Computed values

| Formula | Case | Functional | Remark | log10(r_net / s⁻¹) per site at 150 °C, competing reactions neglected | log10(r_net / s⁻¹) per site at 250 °C, competing reactions neglected | log10(r_net / s⁻¹) per site at 350 °C, competing reactions neglected |
|---|---|---|---|---|---|---|
| amorphous HfO2 with 6.7 OH per nm² | reaction O-[C2H6ClSi]* + Hf(NMe2)4 → O-Hf(NMe2)3* + [C2H6ClSi]NMe2 (Hf(NMe2)4 = tetrakis(dimethylamido)hafnium) at a full inhibitor layer of dichlorodimethylsilane (bound by SiMe2Cl2 + H* → SiC2H6Cl* + HCl; 3.3 per nm²), 1.19 nm² cell, gas at 10 Pa | transition-state theory on HSE06-D3(BJ)//r²SCAN+rVV10 | not checked against measurements; a higher saddle may lie on the way; an unconfirmed saddle; one patch of a glass that a learned potential made; other bonds change too; the separated products may be too high; with estimated vibrations | -16.1 | -13.8 | -12.3 |